{"formula": "ScSiTe3", "sg": "P-31m", "xc": "rVV10", "ΔE_f [eV/atom]": -0.64}
{"formula": "Sc6CoNi", "sg": "Pmmm", "case": "ε_[010] = +2.4%, uniaxial", "xc": "PBEsol", "density of states within about 0.2 eV of the Fermi energy [states/eV per atom]": 1.460, "spin polarization P close to the Fermi level [%]": -0.03, "maximum atom-resolved spin moment [μ_B]": 0.246, "strain energy [meV/atom]": 2.837, "uniaxial stress (tension positive) [GPa]": 2.024}